DFT (PBEsol) predicts that the band of the Si-O stretch of OH bonded to Si (one mode per cell) at the reacting site after the step O-SiMe3* + MgCp2 → O-Mg(C5H5)* + Si(C5H5)Me3 (earlier: SiMe3(NMe2) binds at O-H and loses NMe2 as HNMe2) on α-cristobalite SiO2(101) slab bearing 4.9 single silanols (≡Si-OH) per square nanometer of surface (cell covering 1.6 square nanometres) (remark: not checked against measurements; the product may have lower forms) has an absolute IR intensity A per cell (E-field perpendicular to the surface) of 42 km/mol.